Compound	Symmetry	Theory	Remark	Mixing enthalpy with respect to P21/m ZrSe2 and P21/m TiSe2 [meV atom⁻¹]
Zr3TiSe8	Cm	DFT (PBEsol)	doubtful: the cell and its end members may not have kept one structure	6.940